First-principles data

[r²SCAN molecular dynamics] Br/Cu(110) at a coverage of 8.4 atoms/nm², recoil ejection of Br from the surface, Br atom 0.16 Å below the topmost atom, with 5 Br-Cu bonds to the surface, 3.157 eV recoil along the outward surface normal, 0.72 nm² cell, 0 K, single trajectory (remark: may be off, as the trajectory didn't conserve energy well): kinetic energy of the Br along the normal (at 21.55 fs) = 2.70 eV, kinetic energy of the Br along the normal (at 39.99 fs) = 2.14 eV, kinetic energy of the Br along the normal (at 65.42 fs) = 1.53 eV, kinetic energy of the Br along the normal (at 95.85 fs) = 1.04 eV, kinetic energy of the Br along the normal (at 125.35 fs) = 0.73 eV, kinetic energy of the Br along the normal (at 167.2 fs) = 0.49 eV